formula, symmetry, method, result
TaPtCu, Imm2, r2SCAN meta-GGA, states at the Fermi level per eV per atom of its element (Ta 5d) 0.71; states at the Fermi level per eV per atom of its element (Pt 5d) 0.22; states at the Fermi level per eV per atom of its element (Cu 3d) 0.080
Na₂SrZnAs₂, "Pmc2₁, orthorhombic", r2SCAN+SOC, valence split off energy 0.24 eV; valence spin splitting 0.00 meV; valence spin splitting coefficient α 0.09 eV Å; conduction spin splitting 0.00 meV; conduction spin splitting coefficient α 0.24 eV Å
ScPdAl, "Pnma, orthorhombic", r2SCAN meta-GGA, plasma frequency 3.77 eV; rms Fermi velocity 4.66 ×10⁵ m/s; resistivity times mean free path 17.4 ×10⁻¹⁶ Ω m²; lowest plasma frequency 2.76 eV; highest plasma frequency 4.26 eV; resistivity times mean free path along best axis 14.4 ×10⁻¹⁶ Ω m²
TlBiCdSe₃, "P2₁/m, monoclinic", r2SCAN+rVV10, field gradient Vzz (Tl) 6.47 ×10²¹ V/m²; field gradient's asymmetry (Tl) 0.21; field gradient Vzz (Bi) -8.89 ×10²¹ V/m²; field gradient's asymmetry (Bi) 0.02; quadrupole coupling size (Bi) 90.7 MHz; highest NQR line (Bi) 15.1 MHz
YPd₂In₂, "P2₁/m, monoclinic", r2SCAN meta-GGA, states at the Fermi level per eV per atom of its element (Y 4d) 0.48; states at the Fermi level per eV per atom of its element (Pd 4d) 0.16; states at the Fermi level per eV per atom of its element (In 5s) 0.036; states at the Fermi level per eV per atom of its element (In 5p) 0.38
TaNb₂Te₂Se₄, "P3m1, trigonal", r2SCAN+rVV10, "electrons per atom (filled shells, Ta 5d) 4.1; band centre from the Fermi level (filled shells, Ta 5d) -2.33 eV; electrons per atom (filled shells, Nb 4d) 4.0; electrons per atom (filled shells, Te 5s) 1.8; band centre from the Fermi level (filled shells, Te 5s) -11.07 eV; electrons per atom (filled shells, Te 5p) 4.1"
Fr₂TcF₆, "P-3m1, trigonal", HSE06 hybrid DFT, calculated band gap 4.48 eV
TiCo₃Al₂, "Cmmm, orthorhombic", r2SCAN meta-GGA, nearest neighbours (Ti–Co) 2.47 Å; nearest neighbours (Co–Al) 2.49 Å
CoV₃O₈, "P1, triclinic", r2SCAN+U, field gradient Vzz (Co) -0.51 ×10²¹ V/m²; field gradient's asymmetry (Co) 0.50; quadrupole coupling size (Co) 5.20 MHz; highest NQR line (Co) 1.09 MHz
NbRuP, "Pnma, orthorhombic", r2SCAN meta-GGA, states at the Fermi level 0.22 per eV per atom
Rb2GeOSe2, C2/m, r2SCAN+rVV10, gap slope with pressure 38.2 meV/GPa; calculated gap slope with log volume -0.51 eV; calculated least direct gap slope with log volume -0.90 eV; hydrostatic bulk modulus 13.3 GPa
Ta₂PtAl, "Immm, orthorhombic", r2SCAN meta-GGA, permittivity at 633 nm (ε1) -1.8; permittivity at 633 nm (ε2) 18
monoclinic Rb₂KYF₆, -, r2SCAN meta-GGA, hole mass (along b) 28 m_e
Sr₄N₂HI, "R-3m, rhombohedral", r2SCAN meta-GGA, mean electron mass 0.84 electron masses
Na₂Cu₇O₂(SeO₃)₄Cl₄, "P-1, triclinic", r2SCAN+U, mean Bader basin volume (Na) 8.4 Å³; mean Bader basin volume (Cu) 11.0 Å³; mean Bader basin volume (Se) 16.6 Å³; mean Bader basin volume (Cl) 28.5 Å³; mean Bader basin volume (O) 14.3 Å³
ordered Cs₂AgSb₀.₅P₀.₅, "Amm2, orthorhombic", r2SCAN+rVV10, nearest neighbours (Ag–P) 2.43 Å; nearest neighbours (Ag–Sb) 2.69 Å; nearest neighbours (Cs–P) 3.68 Å; nearest neighbours (Cs–Ag) 3.70 Å